Q: What does r2SCAN+rVV10 give for Pd2S (Imma)?
A: The V/N is 16 Å³/atom.

Task: estimate the r2SCAN+U result for TiTa₂O₆ (#12).
Answer: calculated energy gap 0.2 eV

Task: estimate the r²SCAN result for Co4Ni (P213).
Answer: crystallographic density D_x 8.97 g/cm3, formation energy with respect to competing phases 81 meV per atom, cohesive energy 4.65 eV per atom and density of states at the Fermi level 0.81 per eV per atom

Q: What does r2SCAN+U give for KRu₃Mo₂O₁₄ (#166)?
A: The V/N is 15 Å³/atom.

Task: estimate the GGA-PBEsol result for a (2 1 0)-oriented surface of KNbMoO₆ (#100).
Answer: surface energy γ 0.7 J/m²

Task: estimate the r2SCAN+U result for Mg₃VO₄ (#13).
Answer: maximum magnetic moment on an individual atom 2.20 Bohr magnetons, magnetic polarization J 0.00 T and energy by which FM order is favored over the best competing order -144 meV per magnetic atom

Q: What does r2SCAN+rVV10 give for YCuAlP (#160)?
A: The net magnetic moment μ is 0.0 Bohr magnetons per atom.

Task: estimate the GGA-PBEsol result for Ca₃₈Mn₇Bi₁₅N₁₅ (#123).
Answer: maximum magnetic moment on an individual atom 3.28 Bohr magnetons, magnetic polarization J 0.00 T, magnitude of the spin polarization at the Fermi level 0.00 % and energy by which FM order is favored over the best competing order -197 meV per magnetic atom

Task: estimate the r²SCAN result for La2AlWN5 (Ima2).
Answer: crystallographic density D_x 7.58 g/cm3, formation energy with respect to competing phases 119 meV per atom and cohesive energy 6.16 eV per atom

Task: estimate the r²SCAN result for Al6Ge (P-4m2).
Answer: calculated energy gap 0.0 eV

Q: What does r²SCAN give for ordered Ge₀.₅Si₀.₅O₂ (#13)?
A: The crystallographic density D_x is 5.45 g/cm3, the formation energy with respect to competing phases is 124 meV per atom and the cohesive energy is 5.61 eV per atom.

Task: estimate the r²SCAN result for LiFeCo₂ (#123).
Answer: V/N 11 Å³/atom

Task: estimate the r²SCAN result for a (1 0 1)-oriented surface of V₉InSn₂ (#123).
Answer: surface energy γ 2.0 J/m²

Task: estimate the r2SCAN+U result for La4MgMo2O12 (P-1).
Answer: V/N 14 Å³/atom

Q: What does r²SCAN give for Co₂ZnAl (#225)?
A: The crystallographic density D_x is 7.60 g/cm3, the cohesive energy is 3.83 eV per atom and the density of states at the Fermi level is 0.31 per eV per atom.

Task: estimate the r2SCAN+U result for NaLaFeTcO₆ (#11).
Answer: formation enthalpy -2.3 eV per atom

Task: estimate the r2SCAN+rVV10 result for Fe₂ScSbS₅ (#14).
Answer: net magnetic moment μ 0.0 Bohr magnetons per atom

Task: estimate the r²SCAN result for Sn₄C (#63).
Answer: formation enthalpy 0.1 eV per atom

Task: estimate the r2SCAN+U result for Ca₂Mn₃F₁₀ (#166).
Answer: crystallographic density D_x 3.92 g/cm3 and formation energy with respect to competing phases 26 meV per atom

Task: estimate the r2SCAN+U+rVV10 result for Cu₄PtO₅ (#84).
Answer: net magnetic moment μ 0.0 Bohr magnetons per atom

Q: What does r²SCAN give for Mg3InN3 (R-3m)?
A: The crystallographic density D_x is 4.21 g/cm3 and the cohesive energy is 3.78 eV per atom.

Q: What does r2SCAN's bands and phonons, by Fröhlich's formula give for ordered ZnTe₀.₇₅Se₀.₂₅ (#121)?
A: The Fröhlich α (electron or hole, whichever is larger) with r2SCAN phonons is 0.6.

Task: estimate the r²SCAN result for LaPd₆Si₃ (#123).
Answer: crystallographic density D_x 8.10 g/cm3, formation energy with respect to competing phases 240 meV per atom, cohesive energy 4.83 eV per atom and density of states at the Fermi level 0.49 per eV per atom

Task: estimate the r²SCAN result for SrNi₅ (#62).
Answer: V/N 15 Å³/atom